Calculated properties

PbGaF7 (space group #4) was studied in DFT (r2SCAN), where its shear modulus equals 45 GPa and its Young's modulus equals 108 GPa.
Ag2HgGeS4 (space group Pc) was studied in DFT (r2SCAN), where its shear modulus equals 15 GPa and its Young's modulus equals 41 GPa.
VMoO2 (space group #7) was studied in r²SCAN+U, where its shear modulus equals 66 GPa and its Young's modulus equals 174 GPa.
Within DFT (r2SCAN), beta1-Cu3Al (space group Fm-3m) is found to have a shear modulus of 43 GPa and a Young's modulus of 118 GPa. When Cu3Al (bcc, Im-3m) is measured, the Young's modulus is 81.4 GPa (polycrystal, 873 K).
Ta2ReGe (space group P4/nmm) was studied in DFT (r2SCAN), where its shear modulus equals 119 GPa and its Young's modulus equals 301 GPa.
Within DFT (r2SCAN), NiRu2Al3 (space group #65) is found to have a shear modulus of 127 GPa and a Young's modulus of 317 GPa.
Within DFT (r2SCAN), Ni4ZnB4 (space group #71) is found to have a shear modulus of 101 GPa and a Young's modulus of 264 GPa.
Within r²SCAN+rVV10, BaSr2GeI2 (space group C2/m) is found to have a shear modulus of 13 GPa and a Young's modulus of 33 GPa.
Ba7LaCo3FeMo4O24 (space group #160) was studied in DFT (r2SCAN), where its shear modulus equals 60 GPa and its Young's modulus equals 159 GPa.
Within DFT (r2SCAN), ErY2CuO6 (space group #2) is found to have a shear modulus of 71 GPa and a Young's modulus of 185 GPa.
SrLa2Bi3 (space group #164) was studied in r²SCAN+rVV10, where its shear modulus equals 16 GPa and its Young's modulus equals 44 GPa.
Within DFT (r2SCAN), YFe5As (space group #129) is found to have a shear modulus of 36 GPa and a Young's modulus of 97 GPa.
Within DFT (r2SCAN), CuAlSn2As4 (space group I-42m) is found to have a shear modulus of 36 GPa and a Young's modulus of 92 GPa.
B2O3 (space group #63) was studied in DFT (r2SCAN), where its shear modulus equals 42 GPa and its Young's modulus equals 99 GPa. Experiment gives B2O3 (amorphous) a shear modulus of 7 GPa and a Young's modulus of 17 GPa.
Within DFT (r2SCAN), MgGaAlO4 (space group Imma) is found to have a shear modulus of 115 GPa and a Young's modulus of 291 GPa.
Within r²SCAN+rVV10, Ru8PdZn7Sb8 (space group Fm-3m) is found to have a shear modulus of 74 GPa and a Young's modulus of 188 GPa.
Within DFT (r2SCAN), ZrPd2Pt (space group #63) is found to have a shear modulus of 92 GPa and a Young's modulus of 241 GPa.
Ni6Pd5Ge6 (space group #139) was studied in DFT (r2SCAN), where its shear modulus equals 45 GPa and its Young's modulus equals 124 GPa.
Zr3AlO (space group Cmcm) was studied in DFT (r2SCAN), where its shear modulus equals 81 GPa and its Young's modulus equals 205 GPa.
SiAs4Se8 (space group #216) was studied in r²SCAN+rVV10, where its shear modulus equals 8 GPa and its Young's modulus equals 23 GPa.
Within r²SCAN+rVV10, LiCu4Mg9BeGa5Te20 (space group #82) is found to have a shear modulus of 18 GPa and a Young's modulus of 48 GPa.
Within DFT (r2SCAN), BaFeO2 (space group P4/mmm) is found to have a shear modulus of 60 GPa and a Young's modulus of 152 GPa.
Within r²SCAN+D4, Zr3N2S2 (space group #166) is found to have a shear modulus of 48 GPa and a Young's modulus of 118 GPa.
Ca4Bi2Se (space group #227) was studied in DFT (r2SCAN), where its shear modulus equals 10 GPa and its Young's modulus equals 28 GPa.